First-principles data

According to rev-vdW-DF2, Si2Cl6 on Si-terminated NbSi2(10-12) with 3.9 preadsorbed CH3O per nm² (slab area 1.53 × 10⁻¹⁴ cm² per cell) (remark: the surface itself rearranges; the layer rearranges into a higher form than its reference, and a lower one may exist; an adsorbed state may be short-lived) has a shortest adsorbate-surface Si-Si bond length of 2.34 Å, a smallest bond length between Cl of the adsorbate and Nb of the surface of 2.64 Å, a longest Cl–Si bond in the adsorbed species of 2.46 Å and a Si–Si bond length in the adsorbate of 2.37 Å.

According to rev-vdW-DF2, SiClCH3(ads) on TiSi(210) (Si-term., b < c < a) has a shortest adsorbate-surface Si-Si bond length of 2.45 Å, a smallest bond length between Si of the adsorbate and Ti of the surface of 2.47 Å, a smallest bond length between Cl of the adsorbate and Ti of the surface of 2.51 Å, a C–H bond length in the adsorbate of 1.10 Å, a C–Si bond length in the adsorbate of 1.89 Å and a Si–Cl bond length in the adsorbate of 2.28 Å.

At the rev-vdW-DF2 level, the SiF2CH3 adsorbate on a Ni/Si-terminated NiSi(010) slab (bulk axes b < a < c) shows a shortest adsorbate-surface Si-Si bond length of 2.36 Å, a C–H bond length in the adsorbate of 1.10 Å, a C–Si bond length in the adsorbate of 1.86 Å and a Si–F bond length in the adsorbate of 1.62 Å.

According to rev-vdW-DF2, SiBr2CH3/C49-TiSi2(021) (Si-terminated, a < c < b) has a shortest adsorbate-surface Si-Si bond length of 2.35 Å, a C–H bond length in the adsorbate of 1.10 Å, a C–Si bond length in the adsorbate of 1.87 Å and a longest Si–Br bond in the adsorbed species of 2.27 Å.

At the rev-vdW-DF2 level, SiBr3 adsorbed on the Si-terminated (10-11) surface of hexagonal MoSi2 (remark: the surface itself rearranges) shows a shortest adsorbate-surface Si-Si bond length of 2.36 Å, a smallest bond length between Br of the adsorbate and Mo of the surface of 2.80 Å, a smallest bond length between Br of the adsorbate and Si of the surface of 2.80 Å and a longest Br–Si bond in the adsorbed species of 2.45 Å.

According to rev-vdW-DF2, SiHCl adsorbed on the (010) surface of ScSi with mixed Sc/Si termination (lattice parameters c < a < b) (remark: some starts fell apart, so it may be short-lived) has a shortest adsorbate-surface Si-Si bond length of 2.46 Å, a smallest bond length between Si of the adsorbate and Sc of the surface of 2.86 Å, a smallest bond length between H of the adsorbate and Sc of the surface of 2.25 Å, a Si–H bond length in the adsorbate of 1.65 Å and a Si–Cl bond length in the adsorbate of 2.20 Å.

According to rev-vdW-DF2, SiH3 adsorbed on Si-terminated NiSi2(111) precovered with 3.3 (EtCp) per nm² (slab area 1.54 × 10⁻¹⁴ cm² per cell) (remark: the layer has a lower arrangement that the search missed; the search may have missed a lower arrangement of the layer) has a shortest adsorbate-surface Si-Si bond length of 2.36 Å and a longest Si–H bond in the adsorbed species of 1.50 Å.

At the rev-vdW-DF2 level, SiF2 adsorbed on the Mo(110) surface precovered with 14.3 × 10^14 Si atoms/cm² (slab area 1.12 × 10⁻¹⁴ cm² per cell) shows a shortest adsorbate-surface Si-Si bond length of 2.34 Å and a longest F–Si bond in the adsorbed species of 1.61 Å.

According to rev-vdW-DF2, SiClI3 adsorbed on Co/Si-terminated CoSi(100) (remark: an adsorbate has partly split) has a shortest adsorbate-surface Si-Si bond length of 2.54 Å, a smallest bond length between I of the adsorbate and Co of the surface of 2.52 Å, a Cl–Si bond length in the adsorbate of 2.10 Å and a longest Si–I bond in the adsorbed species of 2.95 Å.

According to rev-vdW-DF2, SiH4/TaSi2(10-12) (Si-terminated) (remark: some starts fell apart, so it may be short-lived) has a shortest adsorbate-surface Si-Si bond length of 2.69 Å, a smallest bond length between Si of the adsorbate and Ta of the surface of 2.71 Å, a smallest bond length between H of the adsorbate and Ta of the surface of 1.89 Å and a longest Si–H bond in the adsorbed species of 1.72 Å.

At the rev-vdW-DF2 level, SiFI2 on the Si-terminated PtSi(011) surface (axes b < a < c) shows a shortest adsorbate-surface Si-Si bond length of 2.35 Å, a F–Si bond length in the adsorbate of 1.61 Å and a Si–I bond length in the adsorbate of 2.47 Å.

At the rev-vdW-DF2 level, SiH adsorbed on Si-terminated t-WSi2(112) shows a shortest adsorbate-surface Si-Si bond length of 2.29 Å, a smallest bond length between Si of the adsorbate and W of the surface of 2.54 Å and a Si–H bond length in the adsorbate of 1.50 Å.